Computed values

Calculations on ordered CsBr0.75Cl0.25 in Im-3m with DFT (PBEsol) yield a bulk modulus of 16 GPa. Calculations on HfSn3O8 in Pmmm with DFT (PBE) yield a lattice constant a of 3.232 Å, a lattice constant b of 6.840 Å and a lattice constant c of 6.868 Å. Calculations on the neutral Te_i defect in rhombohedral antimony telluride in R-3m (35-atom host supercell, Sb-rich regime) with r2SCAN+D3(BJ) yield a formation energy of 2.25 eV. Calculations on ErPt5 in Cmmm with DFT (r2SCAN) yield a density of states within about 0.4 eV of the Fermi level of 0.895 states/eV per atom, a spin polarisation near the Fermi level of -31.12 % and a largest spin moment on one atom of 2.726 μB. When GaP (F-43m) is measured, the shear modulus is 56.5 GPa, the Young's modulus is 140 GPa, the C11 is 140.5 GPa (298 K), the C12 is 62.03 GPa, the C44 is 71.43 GPa and the Poisson's ratio is 0.31 (single crystal). With GFN1-xTB (tight binding), we obtain for zinc blende gallium phosphide a shear modulus (Hill average) of 37.06 GPa, a Young's modulus (Hill average) of 94.37 GPa, an elastic constant C11 of 104.4 GPa, an elastic constant C12 of 51.82 GPa, an elastic constant C44 of 46.64 GPa and a Poisson's ratio (Hill average) of 0.273. When Ga2O3 (β) is measured, the electron affinity is 4 eV (bulk). Calculations on α-gallium oxide (0001) (11.2 Å thick film) with DFT (PBEsol) yield an electron affinity of 4.09 eV. Calculations on the neutral V_Sn defect in Ti3Sn in Pm-3m (supercell of 32 atoms) with DFT (PBE) yield a density of states within about 0.4 eV of the Fermi level of 1.391 states/eV per atom. Calculations on Cd4Zn4SbSe5Te2 in P1 (close pair) with DFT (PBE) (remark: doubtful) yield an interaction energy of the pair (negative for attraction) of -0.906 eV. With r2SCAN+D3(BJ), we obtain for ordered W0.5Mo0.5Te2 in Cm a calculated smallest direct gap of 1.142 eV. Calculations on the P_Se defect (next to 3 Ti) in a sheet of TaTi2Se6 (5.56% P substitution) with DFT (r2SCAN) yield a density of states within about 0.4 eV of the Fermi level of 0.380 states/eV per atom. Calculations on the neutral In_Ag defect in φ-AgIn2 (supercell of 24 atoms) with DFT (PBE) yield a mean outward shift of the defect site's first shell of neighbours of 0.078 Å and a largest shift of a host atom of 0.095 Å. With DFT (LDA), we obtain for the neutral Ga_Al defect (6-fold site) in GaAlO3 in Cm (pure-element reservoirs, 30-atom supercell) (remark: doubtful: it includes the strain energy of another functional's geometry) a formation energy of 2.95 eV. Calculations on L12 TiZn3 (111) in Pm-3m (13.4 Å thick film) with SevenNet-l3i5 (machine-learned potential) yield a surface energy of 1.18 J/m2. Calculations on SrMn2P2 (11-20) in P-3m1 (3.8 Å thick film) with DFT (PBEsol) yield a surface energy of 1.16 J/m2. Calculations on the Fe_Zn defect (site 1 of 5) in CdZn5O6 in P3m1 (1/15 substitution) with DFT (PBE) yield a substitution energy of 0.77 eV. With vdW-DF-C09, we obtain for the Ga_Sn defect in SnGeBr2I2 in P2/m (1/4 substitution) (remark: doubtful: it includes the strain energy of another functional's geometry) a substitution energy of 0.66 eV.